Computed values

| compound | symmetry | case | theory | remark | result |
|---|---|---|---|---|---|
| gold | Fm-3m, no. 225 | hop of a single Ag impurity into an adjacent Au vacancy, 2.92 Å hop along (0, 0.5, 0.5) in fractional coordinates | r2SCAN meta-GGA | not checked against measurements | migration barrier 0.50 eV |
| second transition state in the aqueous cleavage of the B-O bond of [B(OH)2F-OSiH3]⁻ (a cluster model of borosilicate glass) by H3PO4 | - | 3 further explicit waters, etchant at 1 mol/L, dissociative path; at this point: B-O forms | B3LYP-D4/C-PCM | - | B–O_LG distance (LG: leaving group) 3.830 Å; imaginary frequency magnitude 143 1/cm; r(B–O, forming) 2.090 Å; angle between the forming bond and the leaving-group bond 40 degrees |
| GaSb | F-43m | Ti on Ga's site at the intrinsic stacking fault on (111), charge +1 | PBEsol on r²SCAN geometries | not checked against measurements | dopant segregation energy at the site closest to the fault plane, taken from the side of the polar fault with the lower dopant energy, negative values meaning segregation is favored -0.131 eV |
| Mo(110), with half a layer of O in threefold hollows (2×1) | - | C atom (bonded to 2 H, C and S) of intact adsorbed BuSH, coverage 0.89 per nm² | PBEsol ΔSCF on r²SCAN+rVV10 geometries | its lab check passed, but had no case like this; at best metastable, as a reacted form is lower | C 1s core-level binding energy (CLBE, Fermi-level reference, aligned to one measured peak) 285.25 eV |
| reaction MoO₂H₂(g) → Mo(O)H₂(g) + O(g) | - | - | ωB97M-V//ωB97X-D3(BJ) | not checked against measurements; unsure, as CCSD(T) disagrees | dissociation energy at 0 K 6.28 eV |
| CCHNHC(ads) → CCHNC(ads) + H(ads) on the Ni(111) surface | - | - | harmonic transition-state theory on optB88-vdW//rev-vdW-DF2 | the same calculation in rev-vdW-DF2 missed its lab check on barriers | 200 °C forward rate constant, log10(k/s⁻¹) -1.3; 300 °C forward rate constant, log10(k/s⁻¹) 1.3; 400 °C forward rate constant, log10(k/s⁻¹) 3.1; log10(k_rev/s⁻¹) at 300 °C, per site at unit coverages 0.4 |
| 1T-HfSe₂ monolayer, free-standing, with one top-side Se point vacancy and one In atom | - | as-landed position, atom supplied from below | r²SCAN+rVV10 | - | q_Bader(In) 0.68 e; Hirshfeld magnetic moment of In 0.00 μB; net magnetic moment (spin) 1 μB; minimum In–Se distance 2.97 Å |
| amorphous SiOₓ with x = 1.75 (modelled as Si40O70) | - | reaction Si-O + NH3 → Si-NH2 + H-O of one molecule with one Si-O bond, mean over 3 typical bonds | r²SCAN on r²SCAN+rVV10 geometries | the same calculation in r2SCAN+rVV10 missed its lab check on reaction energies; the glass is a bond-switching model; at some sites the attacked bond doesn't fully break | energy of the product minus that of the free molecule plus the empty glass 1.37 eV |
| Mo(NH)(OH)*-to-Mo(H₂O)N* conversion on Mo/N-terminated beta-Mo₂N(001) | - | - | harmonic transition-state theory on r²SCAN+rVV10//rev-vdW-DF2 | the same calculation in rev-vdW-DF2 missed its lab check on barriers | 200 °C forward rate constant, log10(k/s⁻¹) -11.3; 300 °C forward rate constant, log10(k/s⁻¹) -6.9; 400 °C forward rate constant, log10(k/s⁻¹) -3.9; log10(k_rev/s⁻¹) at 300 °C 5.6 |
| single Mo atom on freestanding monolayer 1H-MoSe₂ with an O_Se substitutional defect in the upper face | - | - | rev-vdW-DF2 on r²SCAN+rVV10 geometries | not checked against measurements; a trap on the path costs more to leave; from below, a trap on the path costs more to leave; assumes that the spin changes freely | energy barrier for penetration through the sheet from above, measured from the landing site 0.67 eV |
| monoclinic hafnia | P2₁/c, no. 14 | He hopping between interstitial positions, path: the lowest for long-range travel within one plane, charge 0 | HSE06 hybrid DFT | not checked against measurements | migration barrier E_m 1.69 eV; pressure derivative of the migration barrier, dE_m/dP 4.8 Å3; biaxial strain sensitivity of the activation energy for migration, (001) plane, tension positive -92 meV/%; strain sensitivity of the diffusion (migration) barrier, ∂E_m/∂ε, uniaxial stress along [100], tension positive -53 meV/% |
| polar orthorhombic HfO₂ (space group 29) with cation-site Bi at 12.5% and compensating O vacancies on 3.12% of the O sublattice | - | no applied stress, one SQS realization with cell contents Hf₂₈Bi₄O₆₂ | DFT (PBEsol) | not checked against measurements | Hill-averaged bulk modulus 175 GPa; shear modulus G (VRH) 82 GPa |
| bare WC(0001), ending in W | - | reaction SiMe3(NMe2) → C5H14NSi* + H* (by C-H scission; SiMe3(NMe2) = (dimethylamino)trimethylsilane), 0.88 nm² slab cell, gas phase at 10 Pa | transition-state theory on r²SCAN+rVV10 | this method missed its lab check on sticking probabilities; a lower, reacted state exists | log10(net TOF / s⁻¹) at 150 °C, without competing reactions 4.4; log10(net TOF / s⁻¹) at 250 °C, without competing reactions 4.3; log10(net TOF / s⁻¹) at 350 °C, without competing reactions 4.3; log10(net TOF / s⁻¹) at 450 °C, without competing reactions 4.0 |
| gaseous 1-dimethylamino-2-methyl-2-propanol (Hdmamp) | - | C atom (bonded to 3 H and C; one of 2 alike), free molecule | r²SCAN on r²SCAN+rVV10 geometries | - | Bader charge on C in the ground state -0.04 e; final-state Bader charge of C, including the core-hole charge -1.11 e |
| SiO₂ in the amorphous state | - | reaction Si-O + CH3OH → Si-OCH3 + H-O of one molecule with one Si-O bond, one site chosen for a low-lying TS, d(Si–O) = 1.64 Å, ∠Si–O–Si = 128°, 4 O on the attacked Si, 2 Si on the leaving O | transition-state theory on r²SCAN+rVV10 | not checked against measurements; a learned potential made the glass; may be several orders of magnitude too high; no tunnelling or back reaction | log10 of the reaction rate constant k in s⁻¹ at 25 °C, starting from the molecular precursor state beside the bond 5.8; reaction rate per bond at 25 °C in equilibrium with a gas reservoir at 1 bar (log10 of the value in s⁻¹) 1.3 |
| gaseous Sn(NMe2)4 | - | name: tetrakis(dimethylamido)tin (TDMASn) | ωB97M-V//ωB97X-D3(BJ) | - | N 2p component of the MO emptied upon vertical ionization 78 %; H 1s component of the MO emptied upon vertical ionization 18 %; root-mean-square orbital radius r_rms of the electron removed by vertical ionization 2.3 Å |
| 45.6 O atoms per nm² between two hcp Ru(0001) crystals | - | stack order bottom → top, close-packed rows ∥ | LDA + Landauer transport | the same calculation in r2SCAN missed its lab check on sharp joins of pure metals; an idealized interface; its magnetic state is unsure; a lower structure may exist | specific resistance for spin-up electrons 6.01 fΩ m²; specific resistance for spin-down electrons 6.01 fΩ m² |
| La-doped layered hexagonal GaN (8.33% of cation sites, layers held flat) | - | ε_xx = ε_yy = -1% referred to the wurtzite phase's (0001) plane, one SQS realization, Ga₄₄La₄N₄₈ | r²SCAN+rVV10 | not checked against measurements | lattice parameter a 3.216 Å; c-axis lattice constant 5.583 Å |
| Al2 Ba1 Si2 | Pnma, no. 62 | DFT-r2SCAN optimised structure, b_0 < a_0 < c_0 | r²SCAN + Boltzmann transport with a constant mean free path | this method missed its lab check; its Fermi surface is small, so slight doping could change this greatly; the mean Hall coefficient's sign depends on the scattering that is assumed; the bands' parts of the mean Hall coefficient nearly cancel, so unequal scattering could change even its sign; so anisotropic that a polycrystal's value can lie far from the mean | ordinary low-field Hall coefficient R_H for B ∥ a at 295 K (negative for electrons) 110 ×10⁻¹⁰ m³/C; ordinary R_H (B ∥ b, B → 0, 295 K) 30.7 ×10⁻¹⁰ m³/C; ordinary weak-field Hall coefficient at 295 K with the field along the c axis (negative for electron-like carriers) -42.0 ×10⁻¹⁰ m³/C; directionally averaged low-field Hall coefficient R_0 at T = 295 K 32.8 ×10⁻¹⁰ m³/C |
| O₃ adsorbed at the bare (110) facet of In₀.₅Ga₀.₅As | - | non-dissociative adsorption, θ = 0.69 nm⁻² | RPBE-D3//r²SCAN+rVV10 | the same calculation in r2SCAN+rVV10 missed its lab check; the alloy is an ordered stand-in; at best metastable, as a reacted form is lower in r2SCAN+rVV10 | adsorption energy, defined as E(adsorbate/surface) − E(surface) − E(free adsorbate) -1.85 eV |
| cobalt aluminide | Pm-3m, no. 221 | random distribution of Co on the Al sublattice, defect concentration 6.1 per 100 sites overall, 12% on the Al sublattice, FM starting configuration, frozen lattice, orientationally averaged, 1/ρ = 1/ρ_↑ + 1/ρ_↓ | r²SCAN + Kubo-Greenwood on PBEsol geometries | not checked against measurements; spin mixing could raise it; this functional tends to overestimate metals' moments | ρ_res 89.6 μΩ-cm; residual resistivity per unit defect concentration 15 μΩ cm per % of sites |
| gaseous HfCl3Br | - | name: bromotrichlorohafnium | binary-encounter-Bethe (BEB) theory on Hartree-Fock orbitals with an ωB97M-V threshold | not checked against measurements; Hartree-Fock's electronic state may differ from DFT's | Maxwellian electron-impact ionization rate coefficient at T_e = 2 eV 2.4e-16 m³/s; Maxwellian electron-impact ionization rate coefficient at T_e = 3 eV 2.6e-15 m³/s; Maxwellian electron-impact ionization rate coefficient at T_e = 5 eV 2e-14 m³/s; Maxwellian electron-impact ionization rate coefficient at T_e = 10 eV 1.1e-13 m³/s |
| the aqueous reaction H2O + In(OH)2(OInF(OH)(H2O))(H2O) → InF(OH)2(H2O) + In(OH)3(H2O) | - | undissociated molecules at 1 mol/L in pure water, no explicit solvent | LC-ωPBE-D3(BJ)/SMD//B3LYP-D4 | checked against only a few measurements | ΔG of reaction (25 °C) 35.9 kJ mol⁻¹ |
| gaseous Al(tBu)Cl2 | - | name: (tert-butyl)dichloroaluminium | r²SCAN-D4//ωB97X-D3(BJ) | - | AIE 8.35 eV |